First-principles data

| Crystal | Symmetry | Functional | ΔEf [eV per atom] |
|---|---|---|---|
| monoclinic K3SiTe3 | C2/m | r2SCAN+rVV10 | -0.97 |